MgZnO2 in R-3m, +1.2% uniaxial strain along [0001]
functional: PBE
strain averaged over the two transverse directions: -0.256 %

Sr2HfTiO6 in P4/mmm, +1.5% biaxial strain in the (110) plane
functional: PBEsol
electron effective mass m*: 0.65 m_e

ZrVN2 in P4/mmm, +1.5% uniaxial strain along [110]
functional: CHGNet 0.3.0 (machine-learned potential)
elastic strain energy: 1.519 meV atom⁻¹
uniaxial stress σ (positive in tension): 2.998 GPa

MoReS<sub>4</sub>, 2D form, uniaxially strained by +0.5% along a shortest lattice vector
functional: PBE
density of states N(E) averaged over approximately E<sub>F</sub> ± 0.2 eV: 0.512 states/eV per atom